{"formula": "amorphous HfSiO4", "case": "reaction Hf-O + H2 → Hf-H + H-O of one molecule with one Hf-O bond, at one 2.06 Å bond picked as typical, with the attacked Hf bonded to 6 O, and the leaving O to 3 Hf at angles of 111° and 115° to the bond, before the molecule comes", "xc": "r2SCAN+rVV10", "remark": "a learned potential made the glass", "q_Bader(attacked Hf) [e]": 2.65, "atoms-in-molecules (AIM) net charge of the leaving oxygen [e]": -1.28}